formula	symmetry	system	functional	remark	result
monoclinic hafnium oxide	-	interstitial Cu atom complexed with Zr at the Hf position, net charge -1 e	r2SCAN	-	Bader charge on a single O atom at 3.0 Å from the defect centre -1.37 e; Bader charge on a single O atom at 3.1 Å from the defect centre -1.35 e; Bader charge on a single Hf atom at 3.1 Å from the defect centre 2.59 e; Bader charge on a single O atom at 3.2 Å from the defect centre -1.30 e; average net Bader charge of 2 oxygen atoms at a distance of 3.4 Å from the defect centre -1.36 e; Bader charge on a single O atom at 3.5 Å from the defect centre -1.31 e
a-In–Ga–Zn–O with cation ratio In:Ga:Zn = 2:1:2	-	Ga atom (with a share of the trapped electrons; neighbours O at 1.92, 1.93 and 1.94 Å; nearest metal Zn at 2.45 Å; 1.74 Å from the defect) at an O vacancy (charge 0; the missing O was bonded to 1 In, 1 Ga and 1 Zn; nearest metals Ga at 1.7 Å, Zn at 1.8 Å, Zn at 2.6 Å, In at 2.9 Å and Ga at 3.7 Å)	LAK ΔSCF on r2SCAN geometries	not checked against measurements; a learned potential made the glass	XPS chemical shift ΔE<sub>b</sub> of the Ga 2p level relative to its mean in the defect-free film -0.62 eV
indium arsenide	F-43m	sheared along [100] on (001), cell otherwise free to relax	r2SCAN	-	τ<sub>true</sub> at shear strain γ = 1.4% 0.53 GPa; τ<sub>true</sub> at shear strain γ = 3.5% 1.35 GPa; τ<sub>true</sub> at shear strain γ = 7% 2.68 GPa; τ<sub>true</sub> at shear strain γ = 10.5% 3.99 GPa; τ<sub>true</sub> at shear strain γ = 14% 5.24 GPa; τ<sub>true</sub> at shear strain γ = 17.5% 6.40 GPa
surface reaction Nb(CH<sub>3</sub>)<sub>3</sub>Cl<sub>2</sub>* + Si* ⟶ Nb(CH<sub>3</sub>)<sub>3</sub>Cl* + SiCl* over Si-terminated NbSi<sub>2</sub>(10-12) with 13.7 nm⁻² of preadsorbed Si	-	supercell area of 1.53 nm²	harmonic transition-state theory on optB88-vdW//rev-vdW-DF2	the same calculation in rev-vdW-DF2 missed its lab check on clean surfaces' barriers; an adsorbed state may be short-lived; a ligand has nearly left the adsorbed molecule; the surface itself rearranges; the layer has a lower arrangement that the search missed; may be too fast, as any rise to the separated fragments isn't counted	log₁₀(k<sub>1</sub>/s⁻¹), forward step, per site with θ = 1 for each adsorbed reactant, T = 200 °C 1.9; log₁₀(k<sub>1</sub>/s⁻¹), forward step, per site with θ = 1 for each adsorbed reactant, T = 300 °C 3.7; log₁₀(k<sub>1</sub>/s⁻¹), forward step, per site with θ = 1 for each adsorbed reactant, T = 400 °C 5.0
am-Al<sub>2</sub>O<sub>3</sub> with a surface F concentration of 7.2 at./nm²	-	O atom (bonded to H and C; donating an H bond to O) of intact adsorbed hexafluoroacetylacetone (enol), adsorbate coverage of 0.90 per nm²	r2SCAN ΔSCF on r2SCAN+rVV10 geometries	not checked against measurements; one small patch, and a learned potential made the glass; the surface is metastable, as it has a lower form	core-level O 1s binding-energy shift relative to O bonded to H and C in gaseous Hhfac 0.14 eV; initial-state part of the O 1s shift (relative to O bonded to H and C in gaseous Hhfac) 1.25 eV; final-state (screening) part of the O 1s shift (relative to O bonded to H and C in gaseous Hhfac) -1.11 eV
zirconium disilicide	Cmcm	vacant Zr site complexed with an interstitial C atom	LAK + defect scattering theory	not checked against measurements	average residual resistivity per at.% over crystal directions, dilute limit 83.9 μΩ cm per at.%
zinc-blende silicon carbide	-	Rh at the Si position, 3C polytype, charge -1, spin 1, about Cs symmetry, nucleus: C with 4 Si at 1.88 to 1.90 Å, 4.76 Å from the atom with the most spin, mean of 4 alike, the lower in isotropic coupling's size of 2 such	r2SCAN on HSE06 geometries	the ground state is unsure; in a test radical the isotropic part was over 25% off the all-electron value	¹³C Fermi contact term a 6.72 MHz; anisotropic ¹³C HFC A<sub>aniso</sub> (A∥ = A<sub>iso</sub> + 2A_aniso) 0.35 MHz
the reaction Si3H8* → SiH3SiH2* + SiH3* on Si-terminated IrSi(011) (axes b < a < c) precovered with 2.5 CH2CHCH2 per nm²	-	1.57 nm² cell	r2SCAN+rVV10//rev-vdW-DF2	the same calculation in rev-vdW-DF2 missed its lab check on clean surfaces' barriers; the layer rearranges into a higher form than its reference, and a lower one may exist; the path may rise further; only an estimate, as no saddle converged; further bonds break past the saddle	activation barrier for the back reaction starting from separately adsorbed products 4.07 eV; E<sub>a</sub>,app (from the gas-phase reactant) 0.27 eV
β-Si3N4	P63/m	O on N's site next to interstitial H, on the N site with 3 Si neighbours at a mean 1.74 Å, net spin 0 μB at charge -2 and 1 μB at charge -3, in a metastable form at charge -2	r2SCAN	it has rearranged away from the named sites; one charge is never the lowest (negative U); the pair isn't bound at some charges; such values missed their lab check	structural relaxation energy of the q = -2 state from the atomic positions of the q = -3 state 1.22 eV; dimensionless Huang–Rhys coupling constant S for the defect relaxing in charge state -2 from its charge -3 geometry 26; ħω_eff, charge state q = -2, along the -2/-3 configuration coordinate 42 meV; ħω_eff, charge state q = -3, along the -2/-3 configuration coordinate 40 meV; photoluminescence linewidth at 0 K for recombination of a valence-band hole with the defect in charge state -3 0.57 eV
Ge(C<sub>7</sub>H<sub>4</sub>O<sub>3</sub>)(OH)<sub>3</sub>⁻ (aq)	-	trigonal bipyramidal, singlet, ligand bound by 1 carboxyl O and 1 phenolic O; ligand, in any protonation state: salicylate	B3LYP-D4/C-PCM with no outer waters	-	d(Ge–O_phenolic) 1.838 angstrom; germanium–carboxyl oxygen bond length 1.947 angstrom; length of the shortest Ge–OH bond 1.803 angstrom; greatest germanium–oxygen distance to coordinated OH⁻ 1.854 angstrom
Zn_6 cluster on α-cristobalite SiO<sub>2</sub>(101) (2.4 OSiMe3/nm², 2.4 OH/nm²)	-	unreacted adsorbed state	PBEsol	the same calculation in r2SCAN+rVV10 missed its lab check; may include a change of the surface itself; an atom lies within the surface; the flat form isn't level	ΔE(upright or heaped − flat-lying) -0.38 eV
tetragonal strontium titanate	I4/mcm	vacant O site complexed with Al at the Ti position, charge +2, spin 1/2, on the O site with 4 Sr and 2 Ti at a mean 2.49 Å, about C1 symmetry, nucleus: Al with 5 O at 1.78 to 1.85 Å, part of the defect, 1.84 Å from the atom with the most spin	DD-PBE0 on HSE06 geometries	some of the distortion may be the host's own; the isotropic part lacks core polarization	²⁷Al Fermi contact coupling A<sub>iso</sub> -28.4 MHz; axial part b of the aluminum-27 hyperfine interaction (A∥ = A<sub>iso</sub> + 2b) -0.81 MHz
gas-phase ion-pair formation e⁻ + HfMe(NMe2) → HfMe⁻ + NMe2⁺ (rearranged) + e⁻	-	-	r2SCAN-D4//ωB97X-D3(BJ)	not checked against measurements; the spin-orbit correction may lower a closed shell slightly too much	minimum energy thermochemically required for the reaction at 0 K 9.60 eV
the aqueous cleavage of the In-N bond of In(OH)2(H2O)-NH2 (a cluster model of InN) by HBr	-	3 further explicit waters, etchant at 1 mol/L, its parts already together, a path on which the metal first binds the new group	PBE0-D3(BJ)/SMD//B3LYP-D4	this method missed its lab check; the metal has fewer neighbors than in many solids, so may react far more easily than its film; the metal may hold too few waters; ωB97M-V's barriers on metals are below measured ones	Gibbs energy of activation at 25 °C taken as the largest increase from the reactants or any preceding minimum 45.1 kJ/mol
Al<sub>4</sub>Sb<sub>3</sub>As	P-43m	interstitial C atom, alloy with ordered site occupancies	DD-RSH-CAM	a lower state may be missing; this method missed its lab check on levels	zero-phonon energy for hole capture at a centre of charge -1 0.88 eV; d<sub>FC</sub> (hole capture, initial charge state -1) 0.71 eV
a-In–Ga–Zn–O with cation ratio In:Ga:Zn = 5:1:6	-	Zn atom (bonded to 5 O; 2.80 Å from the defect) at an O vacancy holding one H (charge +1; as H on metal; the missing O was bonded to 1 In and 2 Zn; nearest metals Zn at 1.9 Å, Zn at 2.0 Å, In at 2.3 Å, Zn at 2.8 Å and Zn at 3.1 Å)	LAK on r2SCAN geometries	such values missed their lab check; a learned potential made the glass; includes a lasting rearrangement of the glass; the sign means little, as η is near 1	electric quadrupole interaction constant C_Q(⁶⁷Zn) 23.3 MHz
trinickel aluminide	Pm-3m	I<sub>i</sub> migration, stable configuration: substitutional I on the Al sublattice plus the ejected Al atom	r2SCAN+rVV10 on rescaled r2SCAN geometries	not checked against measurements; run without spin, though r2SCAN would give the crystal moments; the lowest interstitial has a host atom off its site, which may take a high barrier to reach; in the undisturbed crystal it would dissolve less, bind to vacancies much more strongly and perhaps move faster; the small cell strains the interstitial, raising its energy; the small cell strains the saddle, raising its energy; reaching this path from the most stable site may cost more	classical energy barrier to three-dimensional migration (no ZPE) 1.35 eV; 3D diffusion barrier with r2SCAN zero-point correction 1.34 eV
substrate-free Hf<sub>0.5</sub>Zr<sub>0.5</sub>O<sub>2</sub> film with a thickness of 6 cation layers, cut parallel to the (100) plane of the polar Pca21 crystal	-	c-axis polar, Hf and Zr planes alternating, (1×2) cell, no adsorbates, 2 Ga substituted for Hf and 1 O vacancy in each 51 Å² cell, dopants in the cation layer just below the surface at the face of lower vacuum level before doping	LDA on r2SCAN+rVV10 geometries	not checked against measurements; the doped film is only metastable	Ga incorporation energy per Ga (β-Ga<sub>2</sub>O<sub>3</sub> in, monoclinic HfO<sub>2</sub> out) 0.449 eV per Ga; Δ(ΔE<sub>vac</sub>) on doping (higher minus lower vacuum-level face of the undoped film) -0.04 eV
amorphous InGaZnO4 (cooled at 3 K/ps)	-	O atom (bonded to 2 In and 2 Zn; 3.35 Å from the defect) at interstitial H (charge +1; as a hydroxyl; nearest metals Ga at 2.5 Å, In at 2.7 Å, Ga at 2.9 Å, In at 3.1 Å and Zn at 3.1 Å)	HSE06 on r2SCAN geometries	such values missed their lab check; a learned potential made the glass	¹⁷O quadrupole coupling constant (C_Q) -1.77 MHz
V on Ti's site in amorphous Ti38B25N37	-	mean over sites	RPBE on r2SCAN geometries	not checked against measurements; a learned potential made the glass; sites were chosen for an easy hop of the host's atom	E<sub>bind</sub> to an adjacent Ti vacancy (> 0 for attraction) -0.24 eV; hopping barrier to a neighbouring vacant Ti site 1.16 eV; activation energy of the vacancy hop relative to that of Ti itself (difference in barriers minus vacancy binding) 0.24 eV
acetic acid adsorbed on bare anatase TiO2(001)	-	coverage 0.78 per nm², reacted: split into C2H3O2 (on Ti) and H (on O), 1 O-H bond opened	rev-vdW-DF2//r2SCAN+rVV10	the real surface's reconstruction is left out; the surface is metastable, as it has a lower form; other products may be lower	reactive adsorption energy from the gas (negative if exothermic) -2.49 eV
AlH(iPr-amd) adsorbed on Al/Cu-terminated θ-CuAl2(101)	-	iPr-amd: N,N'-diisopropylacetamidinate	optB88-vdW//rev-vdW-DF2	the same calculation in rev-vdW-DF2 missed its lab check	ΔE<sub>f</sub> [Al(s), CH<sub>4</sub>(g), NH<sub>3</sub>(g), H<sub>2</sub>(g) reference] 4.45 eV
reaction Ni(iPr-amd)2* → Ni(iPr-amd)* + iPr-amd* on Al/Ni-terminated NiAl(110) precovered with 12.2 Al per nm²	-	1.64 nm² cell, iPr-amd: N,N'-diisopropylacetamidinate	harmonic transition-state theory on rev-vdW-DF2	this method missed its lab check on clean surfaces' barriers; the surface itself rearranges; the saddle has no imaginary mode on a rigid slab; may be too fast, as any rise to the separated fragments isn't counted	log10 of the forward rate constant in s⁻¹ at 200 °C 10.1; log10 of the forward rate constant in s⁻¹ at 300 °C 10.5; log10 of the forward rate constant in s⁻¹ at 400 °C 10.8
antipolar orthorhombic (Pbca) ZrO2 with Ge on 3.12% of the cation sites and Ce on 3.12% of the cation sites	-	stress-free, one quasi-random Zr30GeCeO64 cell	r2SCAN	not checked against measurements	minimum pseudocubic lattice parameter 5.054 angstrom; length of the middle pseudocubic axis 5.103 angstrom; longest edge of the pseudocubic cell 5.264 angstrom
clean Cu(111)	-	reaction N2H4 → NHNH2* + H* (dissociative adsorption), 0.88 nm² supercell	rev-vdW-DF2//r2SCAN+rVV10	not checked against measurements	adsorption energy before reaction (negative if bound) -0.75 eV; energy change on going from the separated reactants to the product -0.62 eV
amorphous In-Ga-Zn oxide (In:Ga:Zn = 1:3:6)	-	O atom (bonded to 2 Ga and 1 Zn; 3.23 Å from the defect) at an O vacancy (charge 0; the missing O was bonded to 1 Ga and 3 Zn; nearest metals Zn at 1.5 Å, Ga at 2.2 Å, Zn at 2.4 Å, Zn at 2.6 Å and Ga at 3.1 Å)	r2SCAN	such values missed their lab check; a learned potential made the glass; it may ionize in a larger cell	¹⁷O quadrupole coupling constant (C_Q) 4.28 MHz; quadrupolar asymmetry parameter η<sub>Q</sub> 0.74
paired Nb_W and Cl_S substitutionals at adjacent sites in free-standing monolayer 2H-WS<sub>2</sub>	-	-	rev-vdW-DF2	not checked against measurements	formation energy when neutral (from bcc Nb, Cl2 gas, bcc W and α-S) -0.92 eV
monoclinic zirconia	P2<sub>1</sub>/c	Mg at the Zr position complexed with Cl at the O position, charge -2, spin 1/2, on the O site with 3 Zr at a mean 2.09 Å, about C1 symmetry, nucleus: Zr with 7 O at 2.07 to 2.27 Å, 3.18 Å from the atom with the most spin	PBEsol on HSE06 geometries	-	site spin magnetisation (Voronoi-cell integration) 0.156 electrons
reaction CH3C(CH2)C(CH3)CH3* → dmbd* + H* on Al/Ru-terminated RuAl(110)	-	dmbd: 2,3-dimethylbutadiene	rev-vdW-DF2	-	d<sub>TS</sub>(C-H), breaking bond 1.35 angstrom; abs(ν<sub>imag</sub>) at the TS, rigid slab 341 cm^-1; transition-state net Bader charge of the adsorbate -0.39 e; ZPE difference between transition state and initial state -0.07 eV
rhombohedral perovskite lanthanum aluminate	-	B at the La position	r2SCAN with HSE06 band edges	a lower state may be missing	highest stable charge state 1 e
rutile tin dioxide	P4<sub>2</sub>/mnm	Hg at the Sn position, ground-state structure at each charge state q	r2SCAN	the supercell may bias an open shell's anisotropy; not checked against measurements	minimum principal component of the elastic dipole tensor for q = 0 (positive = expansive) 5.2 eV; intermediate eigenvalue of the elastic dipole tensor in charge state 0 (positive for lattice expansion) 5.8 eV; elastic dipole tensor, max. principal value (q = 0, > 0 for expansion) 9.2 eV
a-In-Zn-O (cation ratio In:Zn = 5:1)	-	In atom (bonded to 4 O; to 5 O without the defect; 3.58 Å from the defect) at interstitial H (charge -1; as H on metal; nearest metals In at 1.9 Å, In at 2.0 Å, Zn at 2.7 Å, In at 2.9 Å and In at 3.5 Å)	r2SCAN	not checked against measurements; a learned potential made the glass; usually not the lowest form at this charge; includes a lasting rearrangement of the glass; without the cell's charged background, about 0.2 eV higher per unit of positive charge; with the core hole its sign may differ	initial-state ΔBE(In 1s) vs. the In mean in the defect-free film 0.23 eV; ΔE<sub>B</sub>(In 1s, initial state) with respect to the same site in the defect-free cell -0.05 eV